Calculations on an O atom (bonded to 1 In, 1 Ga and 1 Zn; 2.89 Å from the defect) at an O vacancy holding one H (charge -1; as H on metal; the missing O was bonded to 2 Ga and 1 Zn; nearest metals Ga at 1.4 Å, Ga at 2.1 Å, Zn at 2.6 Å, Ga at 2.9 Å and Ga at 3.1 Å) in amorphous phase of In-Ga-Zn-O with 1:2:1 cation stoichiometry with LAK on r²SCAN geometries (remark: such values missed their lab check; a learned potential made the glass; it may ionize in a larger cell; metals trap two of the electrons, and in HSE06 such forms are almost never as stable as charge +1) yield a quadrupole coupling C_Q of ¹⁷O of 5.12 MHz.
Calculations on an O atom (bonded to 2 Ga and 1 Zn at 1.87 to 2.02 Å) in amorphous gallium zinc oxide with an atomic Ga:Zn ratio of 1:1 (pristine, quenched model 6) with LAK on r²SCAN geometries (remark: such values missed their lab check; a learned potential made the glass) yield a quadrupole coupling C_Q of ¹⁷O of 5.22 MHz.